Relaxed structures from a DFT study of these cases:
- In in place of one Co atom in the top plane of the Co/Si-terminated CoSi2(110) surface
- In in place of one Co atom 3.8 Å below the Co/Si-terminated CoSi2(110) surface

They can include metastable forms, forms that only their symmetry keeps from distorting, and reference structures, such as a clean host or a free molecule. Many lattices were held, and may come from another functional. Learned potentials proposed many of the starting structures, and made any amorphous part.

A slab (23 Co, 1 In and 48 Si atoms), relaxed in rev-vdW-DF2 with the first 24 atoms held:
72
Lattice="9.2596 0 0 -3.0865 8.73 0 0 0 23" pbc="T T F"
Si 0.772 1.091 5.5
Co 3.086 1.091 5.5
Si 5.401 1.091 5.5
Co 0 3.274 5.5
Si 2.315 3.274 5.5
Si 6.945 3.274 5.5
Si -0.772 5.456 5.5
Si 3.858 5.456 5.5
Co 6.173 5.456 5.5
Si 0.772 7.639 5.5
Co 3.086 7.639 5.5
Si 5.402 7.639 5.5
Co 0 0 7.39
Si 2.315 0 7.39
Si 6.945 0 7.39
Si -0.772 2.183 7.39
Si 3.858 2.183 7.39
Co 6.173 2.183 7.39
Si 0.772 4.365 7.39
Co 3.087 4.365 7.39
Si 5.401 4.365 7.39
Si -2.315 6.548 7.39
Co 0 6.548 7.39
Si 2.315 6.548 7.39
Si 0.765 1.081 9.306
Co 3.084 1.088 9.277
Si 5.399 1.094 9.291
Co -0.001 3.27 9.277
Si 2.316 3.274 9.287
Si 6.941 3.276 9.291
Si -0.767 5.454 9.292
Si 3.858 5.455 9.287
Co 6.175 5.46 9.277
Si 0.775 7.635 9.292
Co 3.09 7.641 9.277
Si 5.409 7.648 9.306
Co 0 0 11.223
Si 2.321 0 11.168
Si -0.772 2.187 11.168
Si 3.844 2.175 11.183
Co 6.164 2.189 11.179
Si 0.771 4.348 11.183
Co 3.087 4.364 11.181
Si 5.403 4.381 11.183
Si -2.313 6.542 11.168
Co 0.01 6.54 11.18
Si 2.331 6.553 11.183
Si 3.853 8.729 11.168
Co 3.054 1.073 13.048
Co -0.004 3.236 13.048
Co 6.179 5.492 13.048
Co 3.12 7.655 13.047
Si 5.387 1.116 13.082
Si 2.321 3.281 13.109
Si 6.916 3.279 13.082
Si -0.741 5.449 13.082
Si 3.853 5.447 13.11
Si 0.788 7.612 13.082
Si 0.746 1.053 13.178
Si 5.428 7.675 13.178
Si 3.856 2.178 14.977
Co 6.174 2.181 14.964
Si 0.77 4.361 14.976
Co 3.087 4.364 14.963
Si 5.405 4.368 14.977
Co 0.001 6.546 14.964
Si 2.318 6.55 14.976
Si 2.627 0.054 15.051
Si -0.822 2.495 15.051
Si 6.997 6.234 15.051
Si 3.547 8.673 15.051
In 6.17 8.729 16.02

A slab (23 Co, 1 In and 48 Si atoms), relaxed in rev-vdW-DF2 with the first 24 atoms held:
72
Lattice="9.2596 0 0 -3.0865 8.73 0 0 0 23" pbc="T T F"
Si 0.772 1.091 5.5
Co 3.086 1.091 5.5
Si 5.401 1.091 5.5
Co 0 3.274 5.5
Si 2.315 3.274 5.5
Si 6.945 3.274 5.5
Si -0.772 5.456 5.5
Si 3.858 5.456 5.5
Co 6.173 5.456 5.5
Si 0.772 7.639 5.5
Co 3.086 7.639 5.5
Si 5.402 7.639 5.5
Co 0 0 7.39
Si 2.315 0 7.39
Si 6.945 0 7.39
Si -0.772 2.183 7.39
Si 3.858 2.183 7.39
Co 6.173 2.183 7.39
Si 0.772 4.365 7.39
Co 3.087 4.365 7.39
Si 5.401 4.365 7.39
Si -2.315 6.548 7.39
Co 0 6.548 7.39
Si 2.315 6.548 7.39
Si 0.771 1.076 9.289
Co 3.087 1.093 9.271
Si 5.408 1.115 9.302
Co 0.014 3.262 9.291
Si 2.335 3.288 9.302
Si 6.942 3.264 9.285
Si -0.773 5.447 9.262
Si 3.85 5.451 9.284
Co 6.169 5.45 9.328
Si 0.757 7.634 9.289
Co 3.071 7.648 9.292
Si 5.393 7.635 9.261
Si 3.857 2.182 11.134
Si -0.78 8.718 11.133
Si 6.928 0.033 11.16
Co 6.169 2.232 11.217
Si 8.491 2.158 11.163
Si 0.807 4.36 11.16
Co 3.133 4.378 11.216
Co -0.04 6.521 11.176
Si 2.289 6.542 11.163
Si 6.929 6.526 11.227
Co 6.16 8.684 11.176
Si 5.434 4.412 11.271
Si 0.765 1.131 13.045
Co 3.08 1.083 12.968
Co -0.039 3.309 13.023
Si 0.811 7.646 13.045
Co 3.131 7.614 13.021
Si 5.416 1.073 13.099
Si 6.941 3.234 13.141
Si 2.294 3.282 13.098
Si 3.821 5.441 13.141
Si -0.781 5.476 13.089
Si 5.421 7.638 13.089
Si -2.177 6.742 14.795
Si 6.939 0.025 14.909
Co 0 0.081 14.882
Si 3.741 2.018 14.872
Si 0.799 4.372 14.906
Co 0.077 6.576 14.882
Si 2.336 0.032 14.972
Co 6.118 2.154 15.03
Si 8.459 2.211 14.953
Co 3.078 4.305 15.029
Si 2.352 6.534 14.956
In 5.661 4.731 15.205
Si 4.468 3.045 16.765

A slab (23 Co, 1 In and 48 Si atoms), relaxed in rev-vdW-DF2 with the first 24 atoms held:
72
Lattice="9.2596 0 0 -3.0865 8.73 0 0 0 23" pbc="T T F"
Si 0.772 1.091 5.5
Co 3.086 1.091 5.5
Si 5.401 1.091 5.5
Co 0 3.274 5.5
Si 2.315 3.274 5.5
Si 6.945 3.274 5.5
Si -0.772 5.456 5.5
Si 3.858 5.456 5.5
Co 6.173 5.456 5.5
Si 0.772 7.639 5.5
Co 3.086 7.639 5.5
Si 5.402 7.639 5.5
Co 0 0 7.39
Si 2.315 0 7.39
Si 6.945 0 7.39
Si -0.772 2.183 7.39
Si 3.858 2.183 7.39
Co 6.173 2.183 7.39
Si 0.772 4.365 7.39
Co 3.087 4.365 7.39
Si 5.401 4.365 7.39
Si -2.315 6.548 7.39
Co 0 6.548 7.39
Si 2.315 6.548 7.39
Si 0.763 1.054 9.309
Co 3.086 1.091 9.269
Si 5.41 1.128 9.309
Co 0.022 3.258 9.289
Si 2.347 3.294 9.309
Si 6.952 3.27 9.27
Si -0.765 5.451 9.27
Si 3.852 5.462 9.27
Co 6.173 5.456 9.311
Si 0.739 7.619 9.309
Si 5.394 7.643 9.27
Co 3.065 7.654 9.289
Si 3.862 2.188 11.138
Si -0.775 8.725 11.138
Si 6.908 0.039 11.166
Si -0.735 2.144 11.166
Co 6.187 2.264 11.226
Si 0.82 4.344 11.166
Co 3.158 4.406 11.226
Si 5.429 4.403 11.22
Co -0.072 6.507 11.226
Si 6.917 6.509 11.22
Si 2.266 6.569 11.166
Co 6.159 8.649 11.226
Co 3.086 1.091 12.974
Co 0.075 3.22 13.017
Co 3.011 7.691 13.018
Si 0.767 1.038 13.127
Si 5.406 1.143 13.128
Si 7.055 3.193 13.119
Si 2.363 3.295 13.128
Si -0.659 5.379 13.119
Si 3.745 5.533 13.119
Si 0.724 7.617 13.128
Si 5.291 7.719 13.119
In 6.173 5.457 14.604
Si 2.393 0.11 14.946
Si 3.78 2.071 14.946
Si 6.88 0.01 14.98
Si -0.707 2.171 14.979
Co 6.215 2.249 15.008
Si 0.803 4.307 14.979
Co 3.136 4.426 15.008
Co -0.05 6.486 15.008
Si 2.283 6.605 14.98
Co 6.132 8.662 15.008
Si 4.907 3.665 16.271
Si -1.82 7.247 16.272

A slab (23 Co, 1 In and 48 Si atoms), relaxed in rev-vdW-DF2 with the first 24 atoms held:
72
Lattice="9.2596 0 0 -3.0865 8.73 0 0 0 23" pbc="T T F"
Si 0.772 1.091 5.5
Co 3.086 1.091 5.5
Si 5.401 1.091 5.5
Co 0 3.274 5.5
Si 2.315 3.274 5.5
Si 6.945 3.274 5.5
Si -0.772 5.456 5.5
Si 3.858 5.456 5.5
Co 6.173 5.456 5.5
Si 0.772 7.639 5.5
Co 3.086 7.639 5.5
Si 5.402 7.639 5.5
Co 0 0 7.39
Si 2.315 0 7.39
Si 6.945 0 7.39
Si -0.772 2.183 7.39
Si 3.858 2.183 7.39
Co 6.173 2.183 7.39
Si 0.772 4.365 7.39
Co 3.087 4.365 7.39
Si 5.401 4.365 7.39
Si -2.315 6.548 7.39
Co 0 6.548 7.39
Si 2.315 6.548 7.39
Si 0.824 1.166 9.165
Si 5.349 7.563 9.165
Co 3.091 1.088 9.295
Si 5.391 1.129 9.29
Co -0.005 3.277 9.294
Si 2.33 3.296 9.316
Si 6.905 3.27 9.29
Si 3.843 5.434 9.317
Si -0.732 5.46 9.29
Co 6.178 5.453 9.294
Si 0.782 7.601 9.29
Co 3.082 7.642 9.295
Si 6.627 0.025 11.21
Co 6.118 2.221 11.248
Si 8.359 2.471 11.209
Co 3.086 4.365 11.235
Si -2.185 6.259 11.208
Co 0.055 6.51 11.249
Si -0.456 8.705 11.21
Si 3.822 2.188 11.256
Si 0.788 4.333 11.255
Si 5.385 4.397 11.255
Si 2.35 6.542 11.257
In 6.172 8.729 11.51
Co 3.052 1.058 13.129
Co -0.02 3.23 13.127
Co 6.192 5.5 13.127
Co 3.121 7.672 13.129
Si 5.383 1.128 13.245
Si 2.328 3.291 13.191
Si 6.903 3.279 13.244
Si 3.845 5.439 13.191
Si -0.731 5.451 13.244
Si 0.79 7.602 13.245
Si 0.84 1.185 13.725
Si 5.333 7.545 13.727
Co 3.086 4.365 15.046
Si 3.808 2.131 15.102
Co 6.142 2.206 15.097
Si 0.74 4.302 15.1
Si 5.433 4.429 15.101
Co 0.031 6.525 15.097
Si 2.365 6.6 15.102
Si 2.444 0.022 15.235
Si -0.795 2.31 15.231
Si 6.968 6.419 15.231
Si 3.729 8.709 15.235
Co 0.001 0.001 15.383
